First-principles data

crystal; space group; case; theory; remark; result; observed
CrMo₆Ta; Cmmm, no. 65; -; SevenNet-0 (machine-learned potential); -; ΔHf -0.06 eV atom⁻¹; -
RhAgPtAl5; P3m1; -; r2SCAN; -; V/N 15.7 Å^3/atom; -
AsGaS₄; I-4, no. 82; lattice fixed to that of InAsS₄; PBEsol; -; "elastic tensor component C33 33.90 GPa; elastic tensor component C44 17.26 GPa; Poisson's ratio from the Hill-averaged bulk and shear moduli 0.161; longitudinal wave velocity of the polycrystalline aggregate 3.095 km/s; transverse elastic wave velocity in the polycrystal 1.968 km/s; Debye temperature from elastic constants 220.0 K"; -
Bi₃LiNa₂S₈Zr; C2/m, no. 12; -; r2SCAN; doubtful; directionally averaged hole effective mass (harmonic mean) 0.519 m_e; -
Ga2Te3; Imm2; -; PBEsol; doubtful: the gap is so narrow that the bands may be crossed or inverted; calculated band gap 0.12 eV; Ga2Te3 (F-43m): band gap 1.1 eV (298 K)
AuBa₄CuSb₂; P4/mmm, no. 123; lattice fixed to that of Ba₄CuAuAs₂; HSE06; -; me* 0.17 m_e; -
F₆Mg₂Pb; P-31m, no. 162; -; HSE06; -; bulk modulus 73 GPa; -
CuNi₃Pd₂; P-3m1, no. 164; under 3 GPa pressure; mBEEF; -; "DOS within ~0.2 eV of EF 0.477 states/eV per atom; spin polarisation near the Fermi level -38.65 %; maximum atom-resolved spin moment 1.092 μB"; -
C10H10Br2N2; P-1; at 4 GPa; rVV10; -; "distance from carbon to the furthest atom in its first coordination sphere 1.465 angstrom; relative change in volume ΔV/V0 -16.69 %"; -
ordered Sc₂Te₀.₇₅Se₀.₂₅; Amm2, no. 38; -; mBEEF; -; DOS within ~0.4 eV of EF 0.800 states/eV per atom; -
BaLaTi2N5; P4/mmm; +0.5% uniaxial strain along [001]; PBEsol; -; "spectral reflectance at 589 nm 28.63 %; n at 589 nm 2.937; optical constant k at λ = 589 nm 0.981; n at 193 nm 2.016; optical constant k at λ = 193 nm 1.217"; -
Pt₂Se₃; Cmcm, no. 63; -; r2SCAN+rVV10; -; DOS within ~0.2 eV of EF 0.255 states/eV per atom; -
FeCo3Zn4; P4/mmm; +1.5% biaxial strain in the (001) plane; PBEsol; -; V/N 11.7 Å^3/atom; -
ordered In₀.₇₅Ga₀.₂₅Se₀.₇₅S₀.₂₅; Cm, no. 8; (100) plane strained biaxially by -2%; MACE-MPA-0+D3(BJ) (machine-learned potential); -; V/N 27.2 Å^3/atom; -
hafnium germanate; I4₁/a, no. 88; (110) plane strained biaxially by -1.2%; HSE06; -; "calculated min. direct gap 6.324 eV; median ħω of optical transitions 11.71 eV"; -
FeMo₂Pt₉; P4/mmm, no. 123; -; HSE06; -; ΔHf -0.31 eV atom⁻¹; -
BGa₅InSb₇; R3m, no. 160; -; LDA; -; DOS within ~0.4 eV of EF 0.058 states/eV per atom; -
InAlWS6; P-31c; -; r2SCAN; -; calculated band gap 0.00 eV; -
B11 AgTi; P4/nmm, no. 129; -1.6% uniaxial deformation along [110]; r2SCAN; -; "strain energy Es 1.069 meV/atom; uniaxial tensile stress (negative in compression) -1.167 GPa"; -
Ga₂HgRhSr; P4/mmm, no. 123; -; PBEsol; doubtful: two programs disagree under PBEsol; optical constant k at λ = 589 nm 2.646; -
AlGaO3; R3c; -; PBEsol; -; ΔHf -2.55 eV atom⁻¹; -
S₂TeZn₃; P6₃mc, no. 186; -; SevenNet-l3i5 (machine-learned potential); -; V/N 23.4 Å^3/atom; -
Nb₃Ni₄; I4/mmm, no. 139; -; PBEsol; -; DOS within ~0.2 eV of EF 0.703 states/eV per atom; -
Ca2TeF2; P-3m1; -; PBEsol; -; me* 0.53 m_e; -
Au₂Cd₃Sc₂; R-3m, no. 166; (0001) plane strained biaxially by -1.2%; PBEsol; -; "DOS within ~0.2 eV of EF 0.431 states/eV per atom; strain energy Es 3.828 meV/atom; average in-plane stress (tensile positive) -2.448 GPa"; -
S₅TaTeZr₂; Cm, no. 8; (001) plane strained biaxially by +0.5%; HSE06+D3(BJ); -; V/N 21.6 Å^3/atom; -
TiIr2B4; Immm; -; LDA; doubtful: it includes the strain energy of another functional's geometry; ΔHf -0.53 eV atom⁻¹; -
SSe₃SnZr; Cm, no. 8; (100) plane strained biaxially by -0.8%; HISS; doubtful; calculated band gap 0.61 eV; -
Bi3SbSe2Te4; Pm; -; r2SCAN+D3(BJ); -; calculated band gap 0.44 eV; -
CsBe4As3; P4/mmm; -; mBEEF; -; V/N 19.0 Å^3/atom; -
ordered Sn₀.₂Ge₀.₈Se₀.₆Te₀.₄; I4mm, no. 107; -; PBEsol; -; ΔHf -0.19 eV atom⁻¹; -
W₂Zr₃; I4/mmm, no. 139; +1.6% uniaxial deformation along [001]; OFR2; -; V/N 19.5 Å^3/atom; -